DFT results

compound & symmetry & system & theory & result & experimental value \\
\hline
Ga2S3 & Imm2 & - & HSE06 hybrid DFT & calculated smallest direct gap 2.766 eV & Ga2S3 (Cc): band gap 3.2 eV \\
cubic trisodium antimonide & - & +1% uniaxial strain along [001], other dimensions held & HSE06 hybrid DFT & calculated smallest direct gap 1.045 eV; energy relative to the unstrained cell -0.218 meV/atom; uniaxial stress, positive in tension 0.275 GPa & unstrained Na3Sb (α, P63/mmc): band gap 1.1 eV \\